crystal; symmetry; case; functional; result
wolframite-type ScTaO4; P2/c; +0.75% biaxial strain in the (010) plane; HSE06; "longest Sc bond length in the first coordination shell 2.169 Å; strain component in the direction normal to (010) -0.712 %"
Sc4HfTiIr6; C2/m; +1% biaxial strain in the (100) plane; r²SCAN; "longest Sc bond length in the first coordination shell 3.441 Å; strain component in the direction normal to (100) -0.837 %"
Sc2InAlN4; Cmmm; -; r²SCAN; longest Sc bond length in the first coordination shell 2.238 Å